Simulation summary

Within r2SCAN+rVV10, SnBaS$_{2}$ in P2$_{1}$/c ([010] axis strained uniaxially by -1%) (remark: doubtful) is found to have an effective mass of electrons of 0.85 m0.
Sn$_{4}$Se$_{3}$S$_{5}$ in Cm was studied in PBEsol+D3(BJ)-ATM, where its volume equals 22.4 Å³/atom.
WNbSe$_{4}$ in P$\bar{6}$m2 was studied in vdW-DF-cx (remark: doubtful: it includes the strain energy of another functional's geometry), where its ΔH$_{f}$ equals -0.70 eV atom⁻¹.
Within MACE-MPA-0 (machine-learned potential), STO in P4mm (biaxial ε$_{∥}$ = -0.8%, (001) plane) is found to have a lowest optical phonon frequency at Γ (imaginary shown as negative) of 79.42 1/cm.
Within MACE-MPA-0 (machine-learned potential), In$_{2}$Mg$_{2}$O$_{5}$ in P6$_{3}$/mmc is found to have a lowest optical phonon frequency at Γ (imaginary shown as negative) of 39.94 1/cm.
Within HSE06@PBE, SnGe$_{4}$SeTe$_{4}$ in Cm (biaxial ε$_{∥}$ = +2%, (010) plane) is found to have a calculated minimum direct band gap of 0.797 eV.
PtTiSe$_{4}$ in P2$_{1}$/m was studied in r2SCAN meta-GGA (remark: doubtful: it includes the strain energy of another functional's geometry), where its ΔH$_{f}$ equals -0.84 eV atom⁻¹.
Within DFT (PBEsol), Hf3TiAl2C2 in P3m1 is found to have a volume of 15.7 Å³/atom.
Within MACE-MPA-0 (machine-learned potential), Cu$_{2}$CN$_{2}$ in I4/mmm (biaxial ε$_{∥}$ = -0.75%, (100) plane) (remark: without LO-TO splitting) is found to have an ω$_{max}$(Γ) of 1927 1/cm.
Within DFT (PBE), LuAP in R$\bar{3}$ is found to have a calculated minimum direct band gap of 4.986 eV.
GeSi$_{3}$C$_{6}$ in Cm (biaxial ε$_{∥}$ = -1.2%, (010) plane) was studied in optB88-vdW, where its DOS within ~0.2 eV of E$_{F}$ equals 0.073 states/eV per atom.
Zr$_{2}$NbScF$_{6}$ in Amm2 was studied in rVV10, where its density equals 4.599 g cm⁻³, its average nearest-neighbor distance equals 2.200 Å, its a equals 5.632 Å, its lattice constant b equals 3.157 Å, its cell parameter along the c axis equals 17.64 Å and its average distance from the Zr site to its 2 nearest neighbors equals 2.231 Å.